## amorphous GeO2 network, one triplet O2 molecule, deepest energy well in a single cell, centered 3.15 Å from the closest atom of the undisturbed matrix, with a closest O–O contact of 3.05 Å
PBE0-D3(BJ) on r2SCAN+rVV10 geometries results
remark: not checked against measurements; a learned potential made the glass; the search can miss sites where the gas takes an electron or reacts
solution energy (relative to the free gas, negative if bound): -0.24 eV

## C1 Mo1 (space group P-6m2, #187), Rh(i) defect
DFT-r2SCAN results
remark: not checked against measurements; it pushes an atom of C off its site
heat of solution of Rh from bulk rhodium: 8.95 eV

## single interstitial Au atom in a-SiO2, q = +2, midgap Fermi level, mean over the most stable site in each supercell
DD-PBE0 on r2SCAN geometries results
remark: not checked against measurements; a learned potential made the glass
solution energy (atomic Au reference): 2.98 eV

## Al3 Ru2 (space group I4/mmm, #139), W(Al) defect, lowest-energy inequivalent site, rich limits bounded by the elemental phases or spontaneous vacancy formation, competing compounds not considered
RPBE on r2SCAN geometries results
remark: not checked against measurements
W impurity formation energy in the Ru-rich limit, referenced to bulk W: -0.20 eV
W impurity formation energy in the Al-rich limit, referenced to bulk W: 0.92 eV

## an extra Hf atom in amorphous W2C, relaxed from the largest voids, mean over sites
RPBE on r2SCAN geometries results
remark: not checked against measurements; a learned potential made the glass; an estimate, as the glass settled further at some sites; the glass settled further at some sites
heat of solution relative to bulk Hf: 0.10 eV

## Ni2Si (space group Pnma), He trapped at a vacancy of Si, He next to 10 Ni, including the vacancy's formation, He taken from He gas, removed Si referred to the pure element
RPBE on rescaled r2SCAN geometries results
remark: not checked against measurements
heat of solution without zero-point correction: 3.95 eV
energy of solution corrected for zero-point vibrations using r2SCAN frequencies: 4.03 eV

## Al3 Ni2 (space group P-3m1, #164), K(Al) defect, lowest-energy inequivalent site
RPBE on r2SCAN geometries results
remark: not checked against measurements
dissolution energy of K with elemental bulk K and Al as reference states: 5.18 eV

## Mo1 P1 (space group P-6m2, #187), Y(Mo) defect, Δμi ≤ 0 and vacancy E_f ≥ 0 as the only bounds on the rich limits, no limits from other compounds
optB86b-vdW on r2SCAN geometries results
remark: not checked against measurements
Y impurity formation energy in the Mo-rich limit, referenced to bulk Y: 0.35 eV
Y impurity formation energy in the P-rich limit, referenced to bulk Y: -1.02 eV

## single interstitial In atom in a-ZrB2, relaxed from the largest voids, site-averaged
PBEsol on r2SCAN geometries results
remark: not checked against measurements; a learned potential made the glass
heat of solution relative to bulk In: 1.78 eV

## Hf (space group P63/mmc, #194), Cl at a vacancy trap site, vacancy creation plus Cl insertion beside 5 Hf, HCl dissociating to supply Cl and give off H2
r2SCAN+rVV10 on rescaled r2SCAN geometries results
remark: not checked against measurements
heat of solution without zero-point correction: 1.53 eV
energy of solution corrected for zero-point vibrations using r2SCAN frequencies: 1.53 eV

## an extra V atom in amorphous W2C, relaxed from the largest voids, mean over sites
RPBE on r2SCAN geometries results
remark: not checked against measurements; a learned potential made the glass; the glass settled further at some sites
heat of solution relative to bulk V: -0.37 eV

## Ti (space group P63/mmc, #194), Rh(i) defect
optB86b-vdW on r2SCAN geometries results
remark: not checked against measurements
heat of solution of Rh from bulk rhodium: 0.55 eV